Simulation summary

According to r²SCAN on r²SCAN+rVV10 geometries, a surface O atom (bonded to Si, and to Mo of the adsorbate; 0.3 Å below the adsorbate-free surface's top heavy atom) beside the adsorbed product of the step O-Mo(NtBu)2(NMe2)* → O-MoH(NtBu)2* + MeN=CH2 (earlier: Mo(NtBu)2(NMe2)2 binds at O-H and loses NMe2 as HNMe2) on hydroxylated α-cristobalite SiO2(101) (single silanols, 4.9 OH/nm²) (θ = 0.61 nm⁻²) (remark: the product may have lower forms) has a Q_Bader of O (ground state) of -1.43 e and a Bader charge on O in the core-hole state, including the charge of the hole of -0.84 e. According to DFT-r2SCAN, C_i in α-aluminum oxide (space group R-3c, rhombohedral) (charge +2, atom: O with 1 C at 1.51 Å and 3 Al at 1.96 to 2.05 Å, 1.5 Å from the defect) (remark: metastable, as the same atoms form a lower defect) has a QTAIM atomic charge of O in the ground state of -1.43 e and a defect-induced change in the Bader charge on oxygen of 0.24 e. At the DFT-r2SCAN level, the N_O–Si_Hf center in monoclinic hafnia (charge state +3, at the O site coordinated by 3 Hf at 2.04–2.14 Å) shows a mean Bader charge per atom for 2 O atoms lying 3.4 Å from the defect center of -1.32 e, a q_Bader(Hf) for one atom 3.5 Å from the defect center of 2.63 e, a q_Bader(O) for one atom 3.5 Å from the defect center of -1.36 e, a q_Bader(O) for one atom 4.1 Å from the defect center of -1.30 e and a q_Bader(O) for one atom 5.4 Å from the defect center of -1.32 e.